First-principles data

## iodine(V) fluoride (IF5) (Cmc2_1), (001) in-plane biaxial strain of +1%
HSE06+D3 results
unit-cell edge length a: 6.721 angstrom
cell parameter along the b axis: 7.241 angstrom
unit-cell edge length c: 8.496 angstrom
calculated density: 3.565 g/cm³
avg. NN distance r_NN: 1.863 angstrom
shortest F–neighbor distance in the first coordination shell: 1.817 angstrom
lab value: unstrained IF5 (C2/c): density 3.75 g/cm³ (273 K)

## Ca2Ti2As2OCl2 (I4/mmm), +0.75% biaxial strain in the (001) plane
PBEsol results
magnetic moment per atom: 0.00 μ_B/atom

## Sc5P4S (I4/mmm)
r2SCAN results
calculated density: 3.404 g/cm³
avg. NN distance r_NN: 2.618 angstrom
unit-cell edge length a: 3.746 angstrom
unit-cell edge length c: 26.48 angstrom
mean P-site bond distance (CN = 6): 2.645 angstrom

## Ca2TiO4 (P4_122)
N12 results
computed bandgap energy: 3.19 eV

## BaPbSn2O6 (Pmm2)
PBEsol results
atomic volume: 13.9 Å³ per atom

## Ba4NiAu (C2/m)
PBEsol results
density of states within about 0.2 eV of the Fermi energy: 0.728 states/eV per atom
arithmetic mean of the Voigt and Reuss shear moduli: 6.33 GPa
Young's modulus (Voigt–Reuss–Hill average): 16.39 GPa
Poisson's ratio from the Hill-averaged bulk and shear moduli: 0.294
polycrystalline P-wave velocity: 2.057 km s⁻¹
S-wave velocity of the polycrystalline material: 1.112 km s⁻¹

## Ni3Cu2 (R-3m)
PBEsol results
density of states within about 0.2 eV of the Fermi energy: 1.130 states/eV per atom
spin polarisation of the electronic states near the Fermi level: -64.78 %
largest local magnetic moment (spin contribution): 0.646 μB

## Ba2GaAgO4 (P4/mmm)
SevenNet-0 (machine-learned potential) results
atomic volume: 17.3 Å³ per atom

## Ge2Si2C (Imm2), -3.6% biaxial strain in the (100) plane
r2SCAN results
maximum distance from Si to its first-shell neighbors: 2.314 angstrom
strain along the (100) plane normal: 2.417 %

## SnSiO4 (R3m)
HSE12s results
remark: doubtful: the cells may differ in a second way, such as a distortion that only some of them made, so their differences needn't come from the stated change
computed bandgap energy: 5.01 eV

## BaV4O6 (P4/mmm)
MACE-MPA-0 (machine-learned potential) results
K_0: 103 GPa

## Cs2CaMn2Te4 (C2/m)
optB88-vdW results
magnetic moment per atom: 0.00 μ_B/atom

## LiIn2Se3I (Cm)
PBEsol results
ΔH_f: -0.73 eV atom⁻¹

## Fr2NiH4 (I4/mmm)
PBEsol results
remark: without LO-TO splitting
ω_max(Γ): 1840 1/cm

## B3Al5Sb7As (R3m)
PBEsol results
ΔH_f: 0.21 eV atom⁻¹

## FePt2Ga (I4/mmm), -1% [001] uniaxial strain
OFR2 results
magnetic moment per atom: 0.83 μ_B/atom

## Ge3SeTe2 (Pmmn), -2.4% [100] uniaxial strain
r2SCAN results
strain energy: 4.203 meV per atom
uniaxial stress σ (positive in tension): -2.076 GPa

## SrMgSi (Pnma)
HSE06 results
atomic volume: 25.3 Å³ per atom

## Cd3Be2Se4Te (R3m), +3% uniaxial strain along [0001]
HSE06 results
mean strain normal to the load axis: -0.938 %

## Cs2CdGeTe4 (I-42m)
SCAN results
average electron effective mass: 0.45 mₑ

## La2Cu2O5 (Pbam), (100) in-plane biaxial strain of +1.6%
TASK results
density of states within about 0.4 eV of the Fermi energy: 0.232 states/eV per atom

## Ti3Pt4Bi4 (I-42m), +2% (100) biaxial strain, out-of-plane dimension fixed
evGW0@r2SCAN results
computed smallest valence-to-conduction band gap at the same k-point: 0.956 eV

## Fe5RhCu2 (I4/mmm)
r2SCAN results
magnetic moment per atom: 1.87 μ_B/atom

## Cu2CdSiSe2Te2 (Fmm2)
rev-vdW-DF2 results
remark: doubtful: the gap is so narrow that the bands may be inverted
reciprocal of the direction-averaged inverse hole effective mass: 0.141 mₑ

## HgZn4S2Te3 (R3m), (0001) in-plane biaxial strain of +0.5%
Stillinger-Weber (force field) results
atomic volume: 25.8 Å³ per atom

## Sc2CrNi9 (P4/mmm), +1.5% uniaxial strain along [001], other dimensions held
BEEF-vdW results
computed bandgap energy: 0.00 eV

## HoSH (P-6m2)
PBEsol+SOC results
density of states within about 0.2 eV of the Fermi energy: 1.244 states/eV per atom
largest local magnetic moment (spin contribution): 3.689 μB
maximum magnitude of the site-projected orbital moment: 4.044 μB

## Ge2Sn3C3 (Pm), +1.5% [100] uniaxial strain
LAK results
atomic volume: 18.8 Å³ per atom

## TiSn3S7Te (P3m1)
SOGGA results
density of states within about 0.4 eV of the Fermi energy: 0.295 states/eV per atom

## Pb3Hg3S2Te4 (P4mm)
vdW-DF2 results
computed bandgap energy: 0.00 eV

## oxygen (O) (Pnnm)
r2SCAN+D3(BJ) results
remark: doubtful
reciprocal of the direction-averaged inverse hole effective mass: 4.385 mₑ

## ScAl3BN5 (Cm)
PBEsol results
ΔH_f: -1.29 eV atom⁻¹